Computed values

transition-state theory on rev-vdW-DF2//r2SCAN+rVV10 run on a-TiO₂ with a surface OH coverage of 4.1 per nm², reaction O-H* + Hf(NMe2)4 → O-Hf(NMe2)3* + HNMe2 (Hf(NMe2)4 = tetrakis(dimethylamido)hafnium) at a full inhibitor layer of butanethiol (bound by BuSH + OH* → C4H9S* + H2O; 2.7 per nm²), less one molecule per cell,, 1.46 nm² periodic slab, gas held at 10 Pa (remark: not checked against measurements; one patch of a glass that a learned potential made; with estimated vibrations) finished: E_a for desorption of the gaseous product (Arrhenius, 250 °C) = 0.60 eV, log10 k_des (k_des in s⁻¹) for the gaseous product at 250 °C = 12.2
transition-state theory on ωB97M-V//r2SCAN+rVV10 run on SiOCH, modeled as methylated amorphous SiO₂ with 2.8 Si-CH₃ and 1.4 OH per nm², reaction OH* + toluidine → C7H8N* + H2O (toluidine = p-toluidine), 1.45 nm² periodic slab, gas held at 10 Pa (remark: not checked against measurements; one patch of a glass that a learned potential made; the slab may have a lower form) finished: E_a for desorption of the gaseous product (Arrhenius, 250 °C) = 0.22 eV, log10 k_des (k_des in s⁻¹) for the gaseous product at 250 °C = 12.3
transition-state theory on r2SCAN+rVV10 run on hydroxylated m-ZrO₂(1̄11) with 4.5 × 10¹⁴ bridging OH/cm², reaction O-H* + MoCl5 → O-MoCl4* + HCl at a full inhibitor layer of aniline (bound by aniline + OH* → C6H6N* + H2O; 2.3 per nm²), less one molecule per cell,, 1.33 nm² periodic slab, gas held at 10 Pa (remark: not checked against measurements; with estimated vibrations) finished: E_a for desorption of the gaseous product (Arrhenius, 400 °C) = 0.46 eV, log10 of the pre-exponential factor for product desorption in s⁻¹ at 400 °C = 15.5, log10 k_des (k_des in s⁻¹) for the gaseous product at 400 °C = 12.0
transition-state theory on optB88-vdW//r2SCAN+rVV10 run on β-Si₃N₄(0001) with 6.0 OH/nm² and 6.0 NH/nm², reaction O-H* + HfI4 → O-HfI3* + HI, 1.50 nm² periodic slab, gas held at 10 Pa (remark: not checked against measurements; the slab has a lower form) finished: E_a for desorption of the gaseous product (Arrhenius, 250 °C) = 0.38 eV, log10 k_des (k_des in s⁻¹) for the gaseous product at 250 °C = 11.0